First-principles data

PET-MAD-S 1.6 (machine-learned potential) predicts that As substituting for P (site 3 of 3) in SrPt4P6 (C2/c) (1 in 24) has a substitution energy E_sub of 0.4 eV.

HSE gives a Sn dopant on an In site in cubic Sr3InO (Pm-3m) (1 in 7) (remark: doubtful: it includes the strain energy of another functional's geometry) a substitution energy E_sub of -1.2 eV.

MS1 predicts that an Ag dopant on a Cu site in rhombohedral CuNO3 (cuprous nitrate) (R-3c) (1 in 8) (remark: doubtful: it includes the strain energy of another functional's geometry) has a substitution energy E_sub of 0.1 eV.

GGA-PBEsol predicts that a Ta dopant on a Nb site in orthorhombic ScNbO4 (scandium orthoniobate) (Pnc2) (1 in 8) (remark: doubtful: the cell isn't fully relaxed) has a substitution energy E_sub of -0.6 eV.

r2SCAN+rVV10 gives Sr substituting for Ba (site 3 of 3) in Ba4Nb2O9 (P63/m) (1 in 8) a substitution energy E_sub of -0.1 eV.

LDA gives a Bi dopant on a Pb site (7-fold site) in monoclinic Pb3Zr2TiO9 (Cm) (1 in 9) (remark: doubtful: it includes the strain energy of another functional's geometry) a substitution energy E_sub of 1.9 eV.

r2SCAN+SOC gives an In dopant on a Si site in hexagonal Nb4AlSiC2 (P-6m2) (1 in 4) a substitution energy E_sub of 1.1 eV.

SevenNet-l3i5 (machine-learned potential) predicts that an As dopant on an Ir site in L12 TiIr3 (Pm-3m) (1 in 24) has a substitution energy E_sub of 1.1 eV.

HSE gives Ir substituting for In in In2S3 (R-3c) (1 in 12) (remark: doubtful: it includes the strain energy of another functional's geometry) a substitution energy E_sub of 0.6 eV.

SevenNet-0 (machine-learned potential) gives a Zn dopant on a Ni site in trigonal TiNiAl2 (P3m1) (1 in 9) a substitution energy E_sub of 0.8 eV.

HSE predicts that Lu substituting for Sr in double perovskite Sr2AlTaO6 (Fm-3m) (1 in 8) (remark: doubtful: it includes the strain energy of another functional's geometry) has a substitution energy E_sub of 2.2 eV.

HSE predicts that a Sr dopant on a La site (12-fold site) in tetragonal MgLaSn2 (I-42m) (1 in 8) has a substitution energy E_sub of 1.1 eV.